Computed values

Sr3CaZn2 [P4/mmm] was studied in r²SCAN, where its lattice constant a equals 3.928 Å, its lattice constant c equals 13.89 Å, its density equals 3.360 g/cm³, its mean distance to the nearest neighbour equals 3.444 Å and its shortest distance between two atoms equals 3.332 Å.

FeAlGe [P4/nmm] was studied in GGA-PBEsol, where its lattice constant a equals 3.915 Å and its lattice constant c equals 5.468 Å.

Ge substituting for Sb in InGa3P3Sb [Pmm2] (1 in 4) was studied in r²SCAN, where its lattice constant a equals 3.935 Å, its lattice constant b equals 8.141 Å, its lattice constant c equals 5.745 Å, its mean distance from the doped site to its 4 nearest neighbours equals 2.523 Å and its change in volume per atom equals -1.710 %.

Hg6SeTe5 [P2] was studied in r²SCAN, where its lattice constant a equals 7.984 Å, its lattice constant b equals 4.686 Å and its lattice constant c equals 10.30 Å.